{"compound": "clean Ge(111)-2×2 with adatoms", "system": "reaction InCl3(g) → InCl2* + Cl* (dissociative adsorption; InCl2 goes to the Ge rest atom and Cl to the Ge adatom) at an adatom and the nearest rest atom (bare Ge and bare Ge), 1.66 nm² cell", "method": "RPBE//r2SCAN+rVV10", "remark": "r2SCAN+rVV10 missed its lab check on barriers; the saddle may be that of another motion", "Ea (relative to the adsorbed state) [eV]": 0.12, "ΔETS with reactants at infinite separation as reference [eV]": -0.90, "activation energy for the back reaction [eV]": 0.01}
{"compound": "gaseous Ni(CO)3(CNMe)", "system": "name: tricarbonyl(methyl isocyanide)nickel", "method": "binary-encounter-Bethe (BEB) theory on G0W0 levels//ωB97X-D3(BJ)", "remark": "not checked against measurements", "total ionization cross section at an incident electron energy of 50 eV [Å²]": 17.4, "total ionization cross section at an incident electron energy of 70 eV [Å²]": 19.4, "total ionization cross section at an incident electron energy of 100 eV [Å²]": 19.9, "total ionization cross section at an incident electron energy of 200 eV [Å²]": 17.5, "total ionization cross section at an incident electron energy of 500 eV [Å²]": 11.3, "total ionization cross section at an incident electron energy of 1000 eV [Å²]": 7.14}
{"compound": "single H adatom on bare α-quartz SiO2(0001), closed by siloxane bridges", "method": "r2SCAN+rVV10", "d(ad–O), shortest, most stable site [Å]": 2.88, "vertical distance above the outermost atom of the clean surface, at the minimum-energy site [Å]": 2.32, "net Bader charge at the lowest-energy adsorption site [e]": 0.01, "adatom local spin magnetic moment, magnitude, by Hirshfeld analysis at the energetically most favorable site [Bohr magnetons]": 0.94}
{"compound": "bilayer of ZrSSe (S-Zr-Se from the bottom) on GaSe midway between AbbA BcA and AbbA CaB stacking", "system": "site letters run upward, cations lowercase and anions uppercase, layers constrained to equal in-plane lattice constants", "method": "rev-vdW-DF2", "remark": "not checked against measurements", "Δφ (electrostatic potential in vacuum, above minus below) [mV]": -102.7}
{"compound": "hexagonal MoP", "space_group": "P-6m2, no. 187", "system": "cleavage along the (10-11) plane, WC-type lattice, fracture surfaces ending in Mo and P respectively, their top layers 1.75 Å apart in the bulk", "method": "r²SCAN", "remark": "not checked against measurements; r2SCAN probably overstates the clean faces' magnetism", "relaxed W_sep (1×1 cell, total for the two surfaces) [J/m2]": 4.14, "unrelaxed work of separation (both surfaces combined) [J/m2]": 4.69, "critical cleavage stress σc for rigid separation [GPa]": 36.9, "opening displacement at peak traction [Å]": 0.5, "unrelaxed cleavage energy per broken bond [eV]": 1.34}
{"compound": "In-Ga-Zn oxide (amorphous, 3:2:1 metal atomic ratio)", "system": "Ga atom (bonded to 4 O; 3.14 Å from the defect) at an O vacancy (charge +2; the missing O was bonded to 1 In, 2 Ga and 1 Zn; nearest metals In at 2.3 Å, Zn at 2.4 Å, Ga at 2.6 Å, Ga at 2.7 Å and Ga at 3.1 Å)", "method": "r²SCAN", "remark": "such values missed their lab check; a learned potential made the glass", "⁷¹Ga quadrupolar coupling constant C_Q [MHz]": 23.5, "asymmetry ηQ of the quadrupole coupling tensor": 0.53}
{"compound": "Si dangling-bond defect with mixed Si2O back-bonding near the Si(001)-SiO2 interface (model 3)", "system": "0.7 Å into the Si from interface 2, total charge 0, reaction: Si-H + HF → Si-F + H2", "method": "HISS", "remark": "one path at one site in one model; an end point may not be fully relaxed; the products have a lower arrangement; not checked against measurements", "barrier height for the reverse reaction [eV]": 1.66, "ΔE_rxn [eV]": -0.22}
{"compound": "lone S adatom on an octahedrally coordinated (1T) SnS2 monolayer", "method": "r2SCAN+rVV10", "remark": "this method missed its lab check on barriers", "surface migration energy by the hopping mechanism, easiest direction [eV]": 0.759}
{"compound": "rutile (TiO2)", "system": "osmium-for-titanium substitution, charge +2, S = 1, approximately C2h symmetry", "method": "r2SCAN on HSE06 geometries", "sum of O atomic spin populations [electrons]": 0.63, "sum of Os atomic spin populations [electrons]": 1.24, "sum of Ti atomic spin populations [electrons]": 0.12}
{"compound": "gaseous ReMe4", "system": "name: tetramethylrhenium", "method": "binary-encounter-Bethe (BEB) theory on G0W0 levels//ωB97X-D3(BJ)", "remark": "not checked against measurements", "total ionization cross section at an incident electron energy of 8 eV [Å²]": 0.533, "total ionization cross section at an incident electron energy of 10 eV [Å²]": 1.29, "total ionization cross section at an incident electron energy of 12 eV [Å²]": 2.49, "total ionization cross section at an incident electron energy of 15 eV [Å²]": 5.14, "total ionization cross section at an incident electron energy of 20 eV [Å²]": 10.2, "total ionization cross section at an incident electron energy of 30 eV [Å²]": 16.7}
{"compound": "unsupported (211) nanosheet comprising 5 cationic layers of antipolar Pbca-Hf0.5Zr0.5O2", "system": "indices on the 10.0×5.2×5.1 Å cell, Hf/Zr in alternate planes, in-plane lattice optimized, area normalization to the as-cut cell, no passivation", "method": "LDA on r2SCAN+rVV10 geometries", "remark": "not checked against measurements", "γ_surf (mean of both faces) [J/m2]": 1.38, "relative energy ΔE referenced to monoclinic P21/c bulk [meV per cation]": 416.3, "E(parent bulk) − E(monoclinic P21/c bulk) [meV per cation]": 26.8, "absolute vacuum-level difference between the two surfaces [eV]": 0.05}
{"compound": "O dangling bond (backed by three Hf) with F in place of the O near the interface of amorphous HfO2 on monolayer MoS2", "system": "1.5 angstroms inside the HfO2 (amorphous) from interface 2", "method": "HSE06+D3(BJ)", "remark": "one site in one model; shallow levels aren't counted", "charge state stable throughout the bandgap of single-layer MoS2 [e]": 0.00}
{"compound": "hydrogen-passivated Si(111) surface with one H per outermost Si atom", "system": "C atom (in C5H3F6O2; bonded to 3 F and C; one of 2 alike) of reacted hexafluoroacetylacetone (enol) (turned into C5H3F6O2 (with H from the slab, on Si)), surface concentration Γ = 0.87 nm⁻²", "method": "r2SCAN ΔSCF on r2SCAN+rVV10 geometries", "remark": "not checked against measurements; other products may be lower", "initial-state part of the C 1s shift (relative to C bonded to 3 F and C in gaseous Hhfac, a mean over 2 such atoms) [eV]": -0.84}
{"compound": "cubic Ag", "space_group": "Fm-3m, no. 225", "system": "C–vacancy complex, C with 6 neighboring Ag, incl. vacancy formation, μ_C from diamond", "method": "PBEsol on rescaled r2SCAN geometries", "remark": "not checked against measurements; a site further from the vacancy may bind it more", "solution energy without ZPE correction [eV]": 4.73}
{"compound": "substitutional In on the P site near the interface of In0.5Ga0.5As grown pseudomorphically on InP(001)", "system": "distance from interface 1 into InP = 8.1 Å, 4 bonds to In", "method": "HISS", "remark": "one site in one model; shallow levels aren't counted", "equilibrium charge state with EF = E_VBM of In0.5Ga0.5As [e]": 1, "stable charge state at the CBM of In0.5Ga0.5As [e]": -1}
{"compound": "monoclinic ZrO2", "system": "nickel-for-zirconium substitution, charge +1, spin 1/2, about C1 symmetry, nucleus: O with 3 Zr at 2.05 to 2.19 Å, 2.83 Å from the atom with the most spin", "method": "HSE", "remark": "a lower, rearranged state exists", "oxygen-17 hyperfine interaction tensor eigenvalue closest to zero [MHz]": -0.64, "intermediate-magnitude principal value of the ¹⁷O hyperfine tensor [MHz]": -0.88, "largest-magnitude principal value of the ¹⁷O hyperfine tensor [MHz]": -15.6, "core-polarization contribution to the ¹⁷O isotropic hyperfine coupling constant [MHz]": 4.01}